Crystal	Space group	Case	Method	Result
Ti4NiAg	P4/mmm	+2% biaxial strain in the (110) plane, other dimensions held	GGA-PBEsol	average DOS within approximately ±0.2 eV of the Fermi level 0.735 states/eV per atom; E_strain 11.02 meV atom⁻¹; average in-plane stress (tensile positive) 5.406 GPa
SnTiS2Se2	#12	+1.6% (100) biaxial strain	DFT-LDA	average DOS within approximately ±0.2 eV of the Fermi level 0.271 states/eV per atom